Simulation summary

We ran r2SCAN on HSE06 geometries on a defect pair of substitutional In on the Hf site and substitutional N on the O site in monoclinic HfO2 (charge +1, spin 1/2, on the O site with 3 Hf at a mean 2.08 Å, about C1 symmetry, nucleus: Hf with 7 O at 2.05 to 2.27 Å, 3.08 Å from the atom with the most spin) (remark: the isotropic part lacks core polarization) and found that its A_iso(¹⁷⁷Hf) is 17.6 MHz and its dipolar ¹⁷⁷Hf hyperfine coupling constant T (A∥ = a_iso + 2T) is 1.45 MHz.